First-principles data

bilayer of GaSe-type GaInS2 (S-In-Ga-S from the bottom) on GaSe-type GaInS2 (S-Ga-In-S from the bottom) in AbbA BccB stacking, bottom-up stacking notation, uppercase anions / rev-vdW-DF2 with spin-orbit coupling (remark: not checked against measurements) / difference in mean electrostatic potential at the atomic sites (upper layer minus lower) -4.0 mV